Computed values

hexagonal La2O3 (P-3m1), Al–vacancy defect pair (Al(La)–V(La)), charge state -3 | r2SCAN (remark: such values missed their lab check, which had only other elements) | La 3d ΔBE (initial state, defective minus perfect crystal, 2-atom average at 3.2 Å from the defect center): -0.33 eV | initial-state La 3d core-level binding energy shift relative to the pristine crystal for an atom 5.9 Å from the defect center: -0.57 eV